Simulation summary

an intermediate of the gas-phase ligand exchange RhCl3 + Al(C2H5)3 → Rh(C2H5)Cl2 + Al(C2H5)2Cl, singlet, with both the old and the new bonds | ωB97X-D3(BJ) | bond length d_Rh–Al of the additional bond between the two reacting species: 2.33 Å | order of the additional rhodium-aluminum bond between the two reacting species from Mayer analysis: 0.46 | bond length d_Rh–C of the additional bond between the two reacting species: 2.27 Å | order of the additional rhodium-carbon bond between the two reacting species from Mayer analysis: 0.52 | Hirshfeld charge of the first reactant fragment: -0.35 e
post-reaction complex of the ligand exchange RhCl3 + Al(CH3)3 → Rh(CH3)Cl2 + Al(CH3)2Cl in the gas phase, singlet | ωB97X-D3(BJ) | bond length d_Rh–Al of the additional bond between the two reacting species: 2.63 Å | order of the additional rhodium-aluminum bond between the two reacting species from Mayer analysis: 0.28 | bond length d_Rh–C of the additional bond between the two reacting species: 2.05 Å | order of the additional rhodium-carbon bond between the two reacting species from Mayer analysis: 0.93 | bond length d_Cl–Al of the additional bond between the two reacting species: 2.20 Å | order of the additional chlorine-aluminum bond between the two reacting species from Mayer analysis: 0.72